DFT results

Q: What does DD-r²SCANH with spin-orbit coupling give for Sb2OSeS (C2/m, #12)?
A: The DD-r2SCANH minimum direct gap minus fundamental gap is 0.00 eV.

Task: estimate the DD-r²SCANH with spin-orbit coupling result for Li<sub>2</sub>CuVS<sub>4</sub> (No. 111).
Answer: DD-r2SCANH minimum direct gap minus fundamental gap 0.30 eV

Q: What does DD-r²SCANH with spin-orbit coupling give for Ag<sub>3</sub>MoO<sub>3</sub>F<sub>3</sub> (No. 146)?
A: The DD-r2SCANH minimum direct gap minus fundamental gap is 0.29 eV.

Task: estimate the DD-r²SCANH with spin-orbit coupling result for Li3Ta2VO9 (P3c1).
Answer: DD-r2SCANH minimum direct gap minus fundamental gap 0.10 eV

Q: What does DD-r²SCANH with spin-orbit coupling give for Ba3W2O9 (R-3c)?
A: The DD-r2SCANH minimum direct gap minus fundamental gap is 0.04 eV.

Q: What does DD-r²SCANH with spin-orbit coupling give for CdZn(SCN)4 (P-1)?
A: The DD-r2SCANH minimum direct gap minus fundamental gap is 0.30 eV.

Task: estimate the DD-r²SCANH with spin-orbit coupling result for Cs2PdP2 (Cmcm).
Answer: DD-r2SCANH minimum direct gap minus fundamental gap 0.24 eV

Q: What does DD-r²SCANH with spin-orbit coupling give for SrSnSe2 (C2/c)?
A: The DD-r2SCANH minimum direct gap minus fundamental gap is 0.02 eV.

Task: estimate the DD-r²SCANH with spin-orbit coupling result for TlBaI<sub>3</sub> (No. 63).
Answer: DD-r2SCANH minimum direct gap minus fundamental gap 0.17 eV

Q: What does DD-r²SCANH give for CaSc<sub>2</sub>S<sub>4</sub> (No. 63)?
A: The DD-r2SCANH minimum direct gap minus fundamental gap is 0.50 eV.

Task: estimate the DD-r²SCANH with spin-orbit coupling result for LiIn<sub>2</sub>SbO<sub>6</sub> (No. 31).
Answer: DD-r2SCANH minimum direct gap minus fundamental gap 0.06 eV

Task: estimate the DD-r²SCANH with spin-orbit coupling result for RbIBr2 (I4/mcm).
Answer: DD-r2SCANH minimum direct gap minus fundamental gap 0.03 eV

Task: estimate the DD-r²SCANH with spin-orbit coupling result for CsInF3 (Fm-3m).
Answer: DD-r2SCANH minimum direct gap minus fundamental gap 0.37 eV

Task: estimate the DD-r²SCANH with spin-orbit coupling result for bismuth arsenate (No. 141).
Answer: DD-r2SCANH minimum direct gap minus fundamental gap 0.05 eV

Q: What does DD-r²SCANH with spin-orbit coupling give for Hg<sub>3</sub>Te<sub>2</sub>F<sub>2</sub> (No. 199)?
A: The DD-r2SCANH minimum direct gap minus fundamental gap is 0.06 eV.

Task: estimate the DD-r²SCANH result for Si<sub>3</sub>P<sub>2</sub> (No. 12).
Answer: DD-r2SCANH minimum direct gap minus fundamental gap 0.00 eV

Task: estimate the DD-r²SCANH with spin-orbit coupling result for layered perovskite Rb<sub>2</sub>MgF<sub>4</sub>.
Answer: DD-r2SCANH minimum direct gap minus fundamental gap 0.09 eV

Task: estimate the DD-r²SCANH with spin-orbit coupling result for Na2Zn3As2Te (P63mc).
Answer: DD-r2SCANH minimum direct gap minus fundamental gap 0.00 eV

Task: estimate the DD-r²SCANH with spin-orbit coupling result for gallium(III) selenide (No. 160).
Answer: DD-r2SCANH minimum direct gap minus fundamental gap 0.19 eV

Task: estimate the DD-r²SCANH with spin-orbit coupling result for thallium lead trichloride (No. 63).
Answer: DD-r2SCANH minimum direct gap minus fundamental gap 0.20 eV

Q: What does DD-r²SCANH with spin-orbit coupling give for Cd(OH)Br (P3m1)?
A: The DD-r2SCANH minimum direct gap minus fundamental gap is 0.08 eV.

Task: estimate the DD-r²SCANH with spin-orbit coupling result for K<sub>3</sub>Au<sub>3</sub>Bi<sub>2</sub> (No. 166).
Answer: DD-r2SCANH minimum direct gap minus fundamental gap 0.00 eV

Q: What does DD-r²SCANH with spin-orbit coupling give for CuLi4SbO5 (C2/m, #12)?
A: The DD-r2SCANH minimum direct gap minus fundamental gap is 0.73 eV.

Task: estimate the DD-r²SCANH with spin-orbit coupling result for Cu<sub>2</sub>MgGeSe<sub>4</sub> (No. 7).
Answer: DD-r2SCANH minimum direct gap minus fundamental gap 0.00 eV